First-principles data

| Crystal | System | Theory | Remark | Result |
|---|---|---|---|---|
| step from cyclo[C(CHC)CHCHCHCHCH]* and O* (initial state) to cyclo[C(CC)CHCHCHCHCH]* and OH* (final state) on the Mo(111) facet | - | harmonic transition-state theory on rev-vdW-DF2 | this method missed its lab check on barriers | log10 of the forward rate constant in s⁻¹ (200 °C, per site at unit coverages) -0.8; log10 of the forward rate constant in s⁻¹ (300 °C, per site at unit coverages) 1.7; log10 of the forward rate constant in s⁻¹ (400 °C, per site at unit coverages) 3.5; log10 of the backward rate constant in s⁻¹ (300 °C, per site at unit coverages) 5.5 |
| scission of CH3CH2CH2* into CH3CH2CH* and H* on the (100) face of the δ phase of Ni2Si terminated by Ni (axes b < a < c) | - | harmonic transition-state theory on r2SCAN+rVV10//rev-vdW-DF2 | the same calculation in rev-vdW-DF2 missed its lab check on barriers | log10 of the forward rate constant in s⁻¹ (200 °C) 7.2; log10 of the forward rate constant in s⁻¹ (300 °C) 8.2; log10 of the forward rate constant in s⁻¹ (400 °C) 9.0; log10 of the backward rate constant in s⁻¹ (300 °C, per site at unit coverages) 10.4 |
| reaction Si(CH3)3(N(CH3)2)* → Si(CH3)2(N(CH3)2)* + CH3* on W(110) | - | harmonic transition-state theory on RPBE//rev-vdW-DF2 | the reactant is unbound in this method, so this means little | log10 of the forward rate constant in s⁻¹ (200 °C) 2.4; log10 of the forward rate constant in s⁻¹ (300 °C) 4.0; log10 of the forward rate constant in s⁻¹ (400 °C) 5.1 |
| surface decomposition of CH3CH2CH3* to CH3CH2CH2* + H* on the Si termination of tetragonal-phase MoSi2(112) | - | harmonic transition-state theory on r2SCAN+rVV10//rev-vdW-DF2 | the same calculation in rev-vdW-DF2 missed its lab check on barriers | log10 of the forward rate constant in s⁻¹ (200 °C) -1.1; log10 of the forward rate constant in s⁻¹ (300 °C) 1.2; log10 of the forward rate constant in s⁻¹ (400 °C) 2.7; log10 of the backward rate constant in s⁻¹ (300 °C, per site at unit coverages) -5.9; log10 of the reaction probability per collision from the gas (300 °C) -11.3 |
| the reaction Ta((CH3)3CN)(N(CH3)2)3* → Ta((CH3)3CN)(N(CH3)2)2* + N(CH3)2* on N-terminated ε-TaN(10-11) | - | harmonic transition-state theory on r2SCAN+rVV10//rev-vdW-DF2 | the same calculation in rev-vdW-DF2 missed its lab check on barriers | log10 of the forward rate constant in s⁻¹ (200 °C) 12.7; log10 of the forward rate constant in s⁻¹ (300 °C) 12.8; log10 of the forward rate constant in s⁻¹ (400 °C) 12.9; log10 of the backward rate constant in s⁻¹ (300 °C, per site at unit coverages) -7.4; log10 of the reaction probability per collision from the gas (300 °C) 0.0 |
| reaction Rh(MeCp)* → Rh* + (MeCp)* on Rh(111) | - | harmonic transition-state theory on rev-vdW-DF2 | this method missed its lab check on barriers; DFT didn't follow the whole path | log10 of the forward rate constant in s⁻¹ (200 °C) 2.2; log10 of the forward rate constant in s⁻¹ (300 °C) 3.8; log10 of the forward rate constant in s⁻¹ (400 °C) 5.0; log10 of the backward rate constant in s⁻¹ (300 °C, per site at unit coverages) 5.9 |
| SiCl2N(CH3)2* dissociation to N(CH3)2* + SiCl2* on Si-terminated TiSi2 (C54) (111) | - | harmonic transition-state theory on optB88-vdW//rev-vdW-DF2 | the same calculation in rev-vdW-DF2 missed its lab check on barriers | log10 of the forward rate constant in s⁻¹ (200 °C) 6.8; log10 of the forward rate constant in s⁻¹ (300 °C) 8.1; log10 of the forward rate constant in s⁻¹ (400 °C) 9.0; log10 of the backward rate constant in s⁻¹ (300 °C, per site at unit coverages) 11.1 |
| Co(CH2CHCH2)* + O* -> Co* + CH2CHCH2O* on cobalt(0001) | - | harmonic transition-state theory on rev-vdW-DF2 | this method missed its lab check on barriers; the saddle is only one stage's, and another may be higher; DFT didn't follow the whole path | log10 of the forward rate constant in s⁻¹ (200 °C, per site at unit coverages) -3.7; log10 of the forward rate constant in s⁻¹ (300 °C, per site at unit coverages) -0.8; log10 of the forward rate constant in s⁻¹ (400 °C, per site at unit coverages) 1.3; log10 of the backward rate constant in s⁻¹ (300 °C, per site at unit coverages) 5.5 |
| the reaction (CH3)3CNH2* → (CH3)3CNH* + H* on Si-terminated Mo5Si3(110) | - | harmonic transition-state theory on r2SCAN+rVV10//rev-vdW-DF2 | the same calculation in rev-vdW-DF2 missed its lab check on barriers | log10 of the forward rate constant in s⁻¹ (200 °C) 5.6; log10 of the forward rate constant in s⁻¹ (300 °C) 6.8; log10 of the forward rate constant in s⁻¹ (400 °C) 7.6; log10 of the backward rate constant in s⁻¹ (300 °C, per site at unit coverages) -1.5; log10 of the reaction probability per collision from the gas (300 °C) -1.5 |
| NHNH_ad → 2 NH_ad on Ir(111) | - | harmonic transition-state theory on optB88-vdW//rev-vdW-DF2 | the same calculation in rev-vdW-DF2 missed its lab check on barriers | log10 of the forward rate constant in s⁻¹ (200 °C) 2.2; log10 of the forward rate constant in s⁻¹ (300 °C) 4.1; log10 of the forward rate constant in s⁻¹ (400 °C) 5.4; log10 of the backward rate constant in s⁻¹ (300 °C, per site at unit coverages) -8.9; log10 of the reaction probability per collision from the gas (300 °C) 0.0 |
| the reaction SiH3N(CH3)2* → N(CH3)2* + SiH3* on Si-terminated MnP-type RhSi(011) (axes b < a < c) | - | harmonic transition-state theory on rev-vdW-DF2 | this method missed its lab check on barriers; it probably has a faster way to split | log10 of the forward rate constant in s⁻¹ (200 °C) 5.8; log10 of the forward rate constant in s⁻¹ (300 °C) 7.1; log10 of the forward rate constant in s⁻¹ (400 °C) 8.0; log10 of the backward rate constant in s⁻¹ (300 °C, per site at unit coverages) 3.5; log10 of the reaction probability per collision from the gas (300 °C) 0.0 |
| the reaction cymene* → cyclo[C(C(CH3)2)CHCHC(CH3)CHCH]* + H* on Ru(0001) | cymene: p-cymene | harmonic transition-state theory on r2SCAN+rVV10//rev-vdW-DF2 | the same calculation in rev-vdW-DF2 missed its lab check on barriers | log10 of the forward rate constant in s⁻¹ (200 °C) 12.5; log10 of the forward rate constant in s⁻¹ (300 °C) 12.6; log10 of the forward rate constant in s⁻¹ (400 °C) 12.6; log10 of the backward rate constant in s⁻¹ (300 °C, per site at unit coverages) 5.6; log10 of the reaction probability per collision from the gas (300 °C) 0.0 |
| Al(CH3)2 + TiCl4 → Al(CH3)2Cl + TiCl3 reaction with all species adsorbed on Al-terminated Al3Ti(110) | - | harmonic transition-state theory on rev-vdW-DF2 | this method missed its lab check on barriers; further bonds break past the saddle | log10 of the forward rate constant in s⁻¹ (200 °C, per site at unit coverages) 7.2; log10 of the forward rate constant in s⁻¹ (300 °C, per site at unit coverages) 8.1; log10 of the forward rate constant in s⁻¹ (400 °C, per site at unit coverages) 8.8 |
| the reaction Ti(C2H5)F3* + H* → TiF3* + C2H6* on Al-terminated γ-TiAl(110) | - | harmonic transition-state theory on RPBE//rev-vdW-DF2 | a much lower path may exist | log10 of the forward rate constant in s⁻¹ (200 °C, per site at unit coverages) 3.0; log10 of the forward rate constant in s⁻¹ (300 °C, per site at unit coverages) 4.9; log10 of the forward rate constant in s⁻¹ (400 °C, per site at unit coverages) 6.3 |
| loss of one H atom from adsorbed Co(CH2CHCH2)(CO)3 to the Co/Si-terminated CoSi(100) surface, leaving Co(CH2CHCH)(CO)3* and H* | - | harmonic transition-state theory on rev-vdW-DF2 | this method missed its lab check on barriers | log10 of the forward rate constant in s⁻¹ (200 °C) 9.0; log10 of the forward rate constant in s⁻¹ (300 °C) 9.9; log10 of the forward rate constant in s⁻¹ (400 °C) 10.5; log10 of the backward rate constant in s⁻¹ (300 °C, per site at unit coverages) 6.3; log10 of the reaction probability per collision from the gas (300 °C) 0.0 |
| elementary step MoO(HCl)NCl* → MoONCl* + HCl* on the Mo/N termination of β-Mo2N(001) | - | harmonic transition-state theory on rev-vdW-DF2 | this method missed its lab check on barriers; a bond is so stretched that an adsorbate may be little more than its pieces | log10 of the forward rate constant in s⁻¹ (200 °C) 9.2; log10 of the forward rate constant in s⁻¹ (300 °C) 9.8; log10 of the forward rate constant in s⁻¹ (400 °C) 10.3 |
| the reaction CoH* → Co* + H* on Si-terminated CoSi2(111) | - | harmonic transition-state theory on RPBE//rev-vdW-DF2 | - | log10 of the forward rate constant in s⁻¹ (200 °C) 11.5; log10 of the forward rate constant in s⁻¹ (300 °C) 11.8; log10 of the forward rate constant in s⁻¹ (400 °C) 12.0; log10 of the backward rate constant in s⁻¹ (300 °C, per site at unit coverages) 10.6 |
| CuH* → Cu* + H* on Cu(111) | - | harmonic transition-state theory on optB88-vdW//rev-vdW-DF2 | the same calculation in rev-vdW-DF2 missed its lab check on barriers | log10 of the forward rate constant in s⁻¹ (200 °C) 12.1; log10 of the forward rate constant in s⁻¹ (300 °C) 12.1; log10 of the forward rate constant in s⁻¹ (400 °C) 12.1; log10 of the backward rate constant in s⁻¹ (300 °C, per site at unit coverages) 10.3 |
| the reaction Ni(cyclo[CCHCHCHCH])(NO)* → Ni(NO)* + cyclo[CCHCHCHCH]* on Al/Ni-terminated NiAl(110) | - | harmonic transition-state theory on optB88-vdW//rev-vdW-DF2 | the same calculation in rev-vdW-DF2 missed its lab check on barriers; the barrier may be too low, as DFT didn't follow the whole path; DFT didn't follow the whole path | log10 of the forward rate constant in s⁻¹ (200 °C) -2.8; log10 of the forward rate constant in s⁻¹ (300 °C) 0.0; log10 of the forward rate constant in s⁻¹ (400 °C) 2.0; log10 of the backward rate constant in s⁻¹ (300 °C, per site at unit coverages) 5.8 |
| dissociation of adsorbed CH2N into HCN* and H* on Al-terminated θ-CuAl2(001) | - | harmonic transition-state theory on rev-vdW-DF2 | this method missed its lab check on barriers; the surface itself rearranges | log10 of the forward rate constant in s⁻¹ (200 °C) 1.1; log10 of the forward rate constant in s⁻¹ (300 °C) 3.3; log10 of the forward rate constant in s⁻¹ (400 °C) 4.8; log10 of the backward rate constant in s⁻¹ (300 °C, per site at unit coverages) 9.7 |
| the reaction CH3CHCH2* → CH3CHCH* + H* on Al/Rh-terminated RhAl(110) | - | harmonic transition-state theory on rev-vdW-DF2 | this method missed its lab check on barriers | log10 of the forward rate constant in s⁻¹ (200 °C) 7.7; log10 of the forward rate constant in s⁻¹ (300 °C) 8.6; log10 of the forward rate constant in s⁻¹ (400 °C) 9.3; log10 of the backward rate constant in s⁻¹ (300 °C, per site at unit coverages) 9.0; log10 of the reaction probability per collision from the gas (300 °C) -0.3 |
| the reaction SiCl4* → SiCl3* + Cl* on Si-terminated tetragonal WSi2(112) | - | harmonic transition-state theory on optB88-vdW//rev-vdW-DF2 | the same calculation in rev-vdW-DF2 missed its lab check on barriers; the saddle is mainly another motion than the bond's breaking | log10 of the forward rate constant in s⁻¹ (200 °C) 7.7; log10 of the forward rate constant in s⁻¹ (300 °C) 8.5; log10 of the forward rate constant in s⁻¹ (400 °C) 9.1; log10 of the backward rate constant in s⁻¹ (300 °C, per site at unit coverages) -4.9; log10 of the reaction probability per collision from the gas (300 °C) -3.0 |
| the reaction SiClI2* → SiClI* + I* on Si-terminated NbSi2(10-12) | - | harmonic transition-state theory on r2SCAN+rVV10//rev-vdW-DF2 | the same calculation in rev-vdW-DF2 missed its lab check on barriers | log10 of the forward rate constant in s⁻¹ (200 °C) 11.8; log10 of the forward rate constant in s⁻¹ (300 °C) 12.0; log10 of the forward rate constant in s⁻¹ (400 °C) 12.0; log10 of the backward rate constant in s⁻¹ (300 °C, per site at unit coverages) 6.2 |
| reaction SiH2Cl* → SiH2* + Cl* on Ru/Si-terminated CsCl-type RuSi(110) | - | harmonic transition-state theory on RPBE//rev-vdW-DF2 | - | log10 of the forward rate constant in s⁻¹ (200 °C) 2.8; log10 of the forward rate constant in s⁻¹ (300 °C) 4.6; log10 of the forward rate constant in s⁻¹ (400 °C) 5.9; log10 of the backward rate constant in s⁻¹ (300 °C, per site at unit coverages) 11.1 |